DFT results

| crystal | space group | case | functional | remark | result |
|---|---|---|---|---|---|
| VW2Ge3Si3 | I4mm, no. 107 | - | r²SCAN | - | D(E) averaged from about 0.2 eV below to about 0.2 eV above EF 0.284 states/eV per atom |
| Pt3Ag5 | Pm, no. 6 | - | WC | - | D(E) averaged from about 0.2 eV below to about 0.2 eV above EF 0.488 states/eV per atom |
| HfTiN | Cmmm, no. 65 | (001) in-plane biaxial strain of +1.5% | rVV10 | - | D(E) averaged from about 0.2 eV below to about 0.2 eV above EF 0.456 states/eV per atom |
| V2S5 | I4/mmm | at 1.5 GPa | LDA | - | D(E) averaged from about 0.2 eV below to about 0.2 eV above EF 0.653 states/eV per atom |
| AuAg3 | Pmmn, no. 59 | +2.4% uniaxial deformation along [010], cell otherwise fixed | GGA-PBEsol | - | D(E) averaged from about 0.2 eV below to about 0.2 eV above EF 0.241 states/eV per atom; tension-positive uniaxial stress 4.377 GPa |
| rutile VO2 | - | - | GGA-PBE | - | D(E) averaged from about 0.2 eV below to about 0.2 eV above EF 0.512 states/eV per atom; near-EF spin polarization 96.54 %; GH 116.5 GPa; isotropic Young's modulus in the Voigt–Reuss–Hill (VRH) scheme 298.3 GPa; elastic constant C11 301.1 GPa; elastic constant C12 208.1 GPa |
| Ni3Si5Sb | P3m1 | - | GGA-PBEsol | - | D(E) averaged from about 0.2 eV below to about 0.2 eV above EF 0.224 states/eV per atom |
| Ce2TeI2 | - | sheet, on the lattice of La2TeI2 | revPBE | - | D(E) averaged from about 0.2 eV below to about 0.2 eV above EF 2.509 states/eV per atom; near-EF spin polarization 82.32 %; highest spin magnetic moment among all atomic sites 1.028 μ_B |
| TaNb2CN2 | Imm2, no. 44 | +3% biaxial strain in (001), no Poisson relaxation | r²SCAN | - | D(E) averaged from about 0.2 eV below to about 0.2 eV above EF 0.295 states/eV per atom; energy difference ΔE with respect to the unstrained lattice 42.76 meV/atom; ⟨σ∥⟩ (tension positive) 19.66 GPa |
| FeNiSi4 | P4/mmm, no. 123 | - | LDA | - | D(E) averaged from about 0.2 eV below to about 0.2 eV above EF 0.436 states/eV per atom |
| TaNb2S6 | - | sheet | GGA-PBE | - | D(E) averaged from about 0.2 eV below to about 0.2 eV above EF 0.505 states/eV per atom |
| Heusler VNi2Sn | - | - | GGA-PBE | doubtful | D(E) averaged from about 0.2 eV below to about 0.2 eV above EF 1.242 states/eV per atom; near-EF spin polarization 48.42 %; highest spin magnetic moment among all atomic sites 0.692 μ_B |